Calculated properties

| Compound | Symmetry | Method | Formation energy per atom [eV/atom] |
|---|---|---|---|
| In3P2As | #156 | DFT-LDA | -0.21 |